Computed values

Within DFT-HSE06, C on O's site next to Ta on Hf's site in monoclinic HfO2 (P21/c) (charge 0, spin 1/2, on the O site with 4 Hf at a mean 2.20 Å, about C1 symmetry, nucleus: O with 3 Hf at 2.13 to 2.29 Å and 1 Ta at 2.26 Å, 2.62 Å from the atom with the most spin) (remark: this charge is never the stable one) is found to have a ¹⁷O isotropic hyperfine coupling constant of -15.7 MHz, a ¹⁷O dipolar hyperfine coupling T (A∥ = a<sub>iso</sub> + 2T) of -4.65 MHz, a nuclear quadrupole coupling constant of ¹⁷O of -1.56 MHz, an asymmetry parameter of the electric-field-gradient (EFG) tensor of 0.51, a site spin magnetisation (Voronoi-cell integration) of 0.029 electrons and a net s-electron spin within the atom's projector augmented-wave sphere of 0.002 electrons.
A magnesium substitutional on germanium (MgGe) in hexagonal germanium dioxide (charge -1, spin 1/2, about C2 symmetry, nucleus: O with 1 Ge at 1.74 Å and 1 Mg at 1.96 Å, with the most spin, mean of 2 alike) was studied in r2SCAN on HSE06 geometries (remark: in a test radical the isotropic part was over 25% off the all-electron value), where its ¹⁷O isotropic hyperfine coupling constant equals -55.9 MHz and its ¹⁷O dipolar hyperfine coupling T (A∥ = a<sub>iso</sub> + 2T) equals -71.1 MHz.
The germanium–oxygen complex (Ge<sub>Ga</sub>–O<sub>i</sub>) in β-gallium oxide (charge 0, spin 1/2, on the Ga site with 4 O at a mean 1.84 Å, about C1 symmetry, nucleus: O with 1 Ge at 1.80 Å and 2 Ga at 1.92 to 1.94 Å, 2.47 Å from the atom with the most spin) was studied in r2SCAN on HSE06 geometries (remark: this charge is never the stable one; in a test radical the isotropic part was over 25% off the all-electron value), where its ¹⁷O isotropic hyperfine coupling constant equals -10.9 MHz and its ¹⁷O dipolar hyperfine coupling T (A∥ = a<sub>iso</sub> + 2T) equals -5.53 MHz.
The fluorine–nitrogen complex (FO–NO) in theta-alumina (charge +1, spin 1/2, on the O site with 3 Al at a mean 1.83 Å and the O site with 3 Al at a mean 1.79 Å, about C1 symmetry, nucleus: O with 3 Al at 1.76 to 1.89 Å, 2.72 Å from the atom with the most spin) was studied in PBEsol on HSE06 geometries, where its ¹⁷O isotropic hyperfine coupling constant equals -1.24 MHz, its ¹⁷O dipolar hyperfine coupling T (A∥ = a<sub>iso</sub> + 2T) equals -3.80 MHz, its nuclear quadrupole coupling constant of ¹⁷O equals 3.00 MHz and its site spin magnetisation (Voronoi-cell integration) equals 0.021 electrons.
Within DFT-HSE06, the chlorine–magnesium complex (ClO–MgZr) in m-zirconia (charge 0, spin 1/2, on the O site with 3 Zr at a mean 2.09 Å, about C1 symmetry, nucleus: O with 3 Zr at 2.06 to 2.17 Å, 2.56 Å from the atom with the most spin) (remark: this charge is never the stable one) is found to have a ¹⁷O isotropic hyperfine coupling constant of -14.5 MHz, a ¹⁷O dipolar hyperfine coupling T (A∥ = a<sub>iso</sub> + 2T) of -13.8 MHz, a site spin magnetisation (Voronoi-cell integration) of 0.079 electrons, a net s-electron spin within the atom's projector augmented-wave sphere of 0.002 electrons and a l = 1 component of the spin population in the atom's PAW sphere of 0.071 electrons.
The nitrogen–tungsten complex (NO–WHf) in ordered Hf<sub>0.5</sub>Zr<sub>0.5</sub>O<sub>2</sub> (Pc) (polar orthorhombic phase, Hf and Zr in alternate (001) planes, charge 0, spin 1/2, on the O site with 2 Hf and 1 Zr at a mean 2.11 Å, about C1 symmetry, nucleus: O with 1 W at 2.01 Å, 1 Hf at 2.05 Å and 1 Zr at 2.19 Å, 2.01 Å from the atom with the most spin) was studied in PBEsol on HSE06 geometries, where its ¹⁷O isotropic hyperfine coupling constant equals 2.09 MHz, its ¹⁷O dipolar hyperfine coupling T (A∥ = a<sub>iso</sub> + 2T) equals -4.58 MHz and its site spin magnetisation (Voronoi-cell integration) equals 0.046 electrons.
Within PBEsol on HSE06 geometries, the silicon–zirconium complex (SiY–ZrY) in bixbyite yttrium oxide (charge +1, spin 1/2, on the Y site with 6 O at a mean 2.28 Å and the Y site with 6 O at a mean 2.28 Å, about C1 symmetry, nucleus: O with 1 Zr at 2.14 Å and 3 Y at 2.29 to 2.36 Å, 2.14 Å from the atom with the most spin) (remark: this charge is never the stable one) is found to have a ¹⁷O isotropic hyperfine coupling constant of -10.8 MHz, a ¹⁷O dipolar hyperfine coupling T (A∥ = a<sub>iso</sub> + 2T) of -2.44 MHz, a nuclear quadrupole coupling constant of ¹⁷O of -1.13 MHz and a site spin magnetisation (Voronoi-cell integration) of 0.023 electrons.